{"compound": "V_Ga near the interface of SiO2 on polar Al0.25Ga0.75N surfaces", "system": "0.8 Å into the Al0.25Ga0.75N from interface 1, the metal face, (0001), of Al0.25Ga0.75N against SiO2, at a site bonded to 3 N + 1 O, Fermi level at the VBM of Al0.25Ga0.75N, against α-Ga", "method": "HISS", "remark": "one site in one model; the defect moves or rebonds away from this site; includes a wider rearrangement of the stack; not converged with the cell's size; a hybrid's energy for a metal is a doubtful reference; not checked against measurements", "ΔEf, charge state +4 [eV]": -0.64, "ΔEf, charge state +3 [eV]": -0.47}
{"compound": "near-interface oxygen vacancy in a-ZrO2/a-SiO2", "system": "2.0 Å deep in the a-ZrO2 layer measured from interface 2, bonded to 3 Zr", "method": "HISS", "remark": "one site in one model; shallow levels aren't counted; a lower structure may be missing", "stable charge state at the a-ZrO2 VBM [e]": 2, "q(EF = E_CBM), a-ZrO2 [e]": 0.00}
{"compound": "MgSiO3 with an amorphous structure", "system": "reaction Si-O + H2 → Si-H + H-O of one molecule with one Si-O bond, at one 1.65 Å bond of the attacked SiO4 unit, selected for low transition-state energy, the leaving O bound to 1 Si and 2 Mg at 93° and 113° from the bond", "method": "PBE0-D3(BJ) on r2SCAN+rVV10 geometries", "remark": "barely checked against measurements; a learned potential made the glass; other bonds change too; probably about 0.2 eV too low, to judge by coupled cluster on molecules; the search is unsure in glasses with a metal; the highest of 2 saddles", "relative TS energy ΔETS (w.r.t. the gas-phase reactant and guest-free glass) [eV]": 1.51, "activation barrier ΔE‡ referenced to the molecule's most stable precursor state at the bond [eV]": 1.44}
{"compound": "corundum (Al2O3)", "system": "Ga–C complex (Ga_Al–C_O), charge +3, spin 1/2, about C1 symmetry, nucleus: O with 1 C at 1.40 Å and 3 Al at 1.90 to 2.21 Å, 1.4 Å from the atom with the most spin", "method": "DD-PBE0 on HSE06 geometries", "¹⁷O isotropic hyperfine coupling constant [MHz]": -10.7, "uniaxial hyperfine constant b of the oxygen-17 nucleus (A∥ = a + 2b) [MHz]": -15.5, "¹⁷O quadrupolar coupling constant CQ [MHz]": -7.99, "atomic spin population (Voronoi partitioning) [electrons]": 0.080}
{"compound": "glassy In2O3", "system": "In atom (with a share of the trapped electrons; neighbours O at 2.09, 2.27, 2.30 and 2.61 Å; nearest metal In at 2.80 Å; 1.85 Å from the defect) at an O vacancy (charge 0; the missing O was bonded to 3 In; nearest metals In at 1.9 Å, In at 2.0 Å, In at 2.3 Å, In at 2.5 Å and In at 3.4 Å)", "method": "LAK ΔSCF on r2SCAN geometries", "remark": "not checked against measurements; a learned potential made the glass; it may ionize in a larger cell; includes a lasting rearrangement of the glass", "core-electron binding energy shift ΔCEBE of In 3d from the In mean in the defect-free film [eV]": -0.05}
{"compound": "CuAu-type In0.5Ga0.5As", "system": "Re-for-Ga substitution, total magnetic moment 1 μB for q = +1 and 0 μB for q = 0", "method": "DFT-r2SCAN", "remark": "one charge would lose its carrier to a band; such values missed their lab check", "emission FWHM at 0 K for hole capture in charge state 0 [eV]": 0.09}
{"compound": "lone Co adatom on stepped Pd(111) at the B step (triangular microfacet)", "method": "transition-state theory on PBEsol", "remark": "the same calculation in r2SCAN+rVV10 missed its lab check on barriers; the adatom is metastable, as it's lower once it enters or rearranges the surface; only a scale, as the barrier is under 3 kT", "terrace hopping rate per path at 400 °C [s⁻¹]": 1.8e+11}
{"compound": "(0001)-oriented β-Si3N4 with 6.0 NH2 and 6.0 NH surface species per nm²", "system": "band of the Si-N stretch of NH2 bonded to Si (3 modes per cell) at the reacting site before the step N-H* + SiPh(OMe)3 → N-SiPh(OMe)2* + MeOH, 1.5 nm² per periodic cell", "method": "r2SCAN+rVV10", "remark": "such values missed their lab check in r2SCAN+rVV10", "harmonic wave number of the lowest-energy mode in the band [cm-1]": 833, "upper end of the band's harmonic frequency range [cm-1]": 846, "harmonic wavenumber for polarization perpendicular to the surface [cm-1]": 846, "band position (harmonic, electric vector parallel to the surface) [cm-1]": 833}
{"compound": "H3O⁺-assisted Si–O scission of Si(OH)3-OSi(NH2)3 (SiON cluster model) by HF in water", "system": "1 M pre-complexed etchant, +3 explicit H2O, associative route", "method": "PBE0-D3(BJ)/SMD//B3LYP-D4", "remark": "this method missed its lab check", "largest free energy barrier at 25 °C measured from the reactants or any preceding minimum [kJ/mol]": 42.4, "log10 k (Eyring, per bond, k in s⁻¹, 25 °C, 1 M preassociated etchant)": 5.4}
{"compound": "a single Zn adatom on Au(111)", "method": "r2SCAN+rVV10", "remark": "this method missed its lab check on barriers", "lowest-barrier direction's hop activation energy [eV]": 0.099, "E_exch, barrier for swapping with a top-layer atom [eV]": 0.560}
{"compound": "Rh35Ta65 as a non-crystalline solid", "system": "melt-quenched, static structure", "method": "r2SCAN + Kubo-Greenwood on PBEsol geometries", "remark": "this method missed its lab check on glasses; a learned potential made the glass", "zero-temperature resistivity [uOhm cm]": 141}
{"compound": "LiNbO3-type TaLiO3", "system": "Ni-for-Li substitution", "method": "DFT-r2SCAN", "Bader charge of the Ni atom in charge state +3 [e]": 1.57, "Bader charge of the Ni atom in charge state +2 [e]": 1.46, "Bader charge of the Ni atom in charge state +1 [e]": 1.31, "Bader charge of the Ni atom in charge state -1 [e]": 0.49}
{"compound": "hydroxylated α-cristobalite SiO2(101) (single silanols, 4.9 OH/nm²)", "system": "reaction O-SiH2I* + N2O → O-SiHI(OH)* + N2 (oxidant's insertion; following O-H* + SiH2I2 → O-SiH2I* + HI; the grafted Si is bonded to one O of the surface), A_cell = 1.63 nm²", "method": "r2SCAN+rVV10", "zero-point energy correction to the activation barrier from the adsorbed state [eV]": -0.09, "change in zero-point energy from the separated reactants to the transition state [eV]": -0.07, "ΔE_ZPE for reactant adsorption before reaction [eV]": 0.02, "zero-point vibrational energy (ZPVE) correction to the energy of reaction, from separated reactants to separated products [eV]": 0.01}
{"compound": "O vacancy with added H and F near the interface of SiO2 on Si(001) (model 2)", "system": "in the silicon, 0.8 Å away from interface 1", "method": "DFT-HSE06", "remark": "one site in one model; not checked against measurements", "Eb (>0 bound, free-atom H and F reference), q = 0 conserved [eV]": 6.61, "binding energy (positive if bound) relative to a free H atom and a free F atom (Fermi level at the VBM of Si) [eV]": 6.61, "binding energy (positive if bound) relative to a free H atom and a free F atom (Fermi level at mid-gap of Si) [eV]": 6.61, "binding energy (positive if bound) relative to a free H atom and a free F atom (Fermi level at the CBM of Si) [eV]": 6.61}
{"compound": "surface step SiH3N(CH3)2(ads) → N(CH3)2(ads) + SiH3(ads) on Ni/Si-terminated NiSi(111) with a preadsorbed CH2CHCH2 coverage of 1.7 nm⁻²", "system": "slab cell with a surface area of 1.16 nm²", "method": "rev-vdW-DF2", "remark": "this method missed its lab check on clean surfaces' barriers", "transition-state energy relative to the gas-phase reactant [eV]": -0.73}
{"compound": "WSi2", "space_group": "I4/mmm", "system": "W self-interstitial", "method": "RPBE", "remark": "the same calculation in r2SCAN missed its lab check on diffusion in compounds; its lowest form is W on Si's site plus Si interstitial; a lower path may exist", "migration barrier perpendicular to the c axis [eV]": 1.54, "transition-state energy for basal-plane migration, referenced to the unreconstructed defect [eV]": 0.01, "activation energy for migration along [001] [eV]": 2.61, "saddle-point energy relative to the unreconstructed defect, along c [eV]": 1.08}